Simulation summary

1. Co at the Σ11 (332)[1-10] STGB in fcc Cu, substituting for Cu, 3.34 solute atoms per nm²: DFT-PBEsol (remark: the solute's site lies off the boundary plane) local magnetic moment on the Co solute 1.39 Bohr magnetons
2. Ru-site Co in the Σ5 (310)/[001] symmetric tilt GB of RuAl with the CsCl structure, 1.18 solute atoms per nm²: DFT (LDA) local magnetic moment on the Co solute 1.23 Bohr magnetons